Simulation summary

tetragonal ThCuPO (P4/nmm) by PBEsol, Reuss's bound at 300 K -> Reuss-averaged bulk modulus at 300 K (PBEsol) 146 GPa
D03 TbMg3 by PBEsol, Reuss's bound at 300 K -> Reuss-averaged bulk modulus at 300 K (PBEsol) 39.9 GPa
orthorhombic Pd5Ga3 (Pbam) by PBEsol, Reuss's bound at 300 K -> Reuss-averaged bulk modulus at 300 K (PBEsol) 161.8 GPa
hexagonal BaAu2 (P6/mmm) by PBEsol, Reuss's bound at 300 K -> Reuss-averaged bulk modulus at 300 K (PBEsol) 44.3 GPa
hexagonal BaTaNbO6 (P-6) by PBEsol, Reuss's bound at 300 K -> Reuss-averaged bulk modulus at 300 K (PBEsol) 79.8 GPa
tetragonal NaPd2Si2 (I4/mmm) by PBEsol, Reuss's bound at 300 K -> Reuss-averaged bulk modulus at 300 K (PBEsol) 92 GPa
cubic Th4Si3 (I-43d) by PBEsol, Reuss's bound at 300 K -> Reuss-averaged bulk modulus at 300 K (PBEsol) 86.9 GPa
tetragonal KW2O6 (P4/mmm) by PBEsol, Reuss's bound at 300 K -> Reuss-averaged bulk modulus at 300 K (PBEsol) 227.5 GPa